1. α-cristobalite SiO2(101) with 4.9 single silanols per nm², band of the symmetric C-H stretch of CH2 bonded to C and Mo (one mode per cell) at the reacting site after the step O-MoCl4* + BEt3 → O-MoEtCl3* + BEt2Cl (earlier: MoCl5 binds at O-H and loses Cl as HCl), 1.6 nm² cell: PBEsol (remark: not checked against measurements; the product may have lower forms) per-cell infrared absorption intensity for light polarized normal to the surface 2.7 km/mol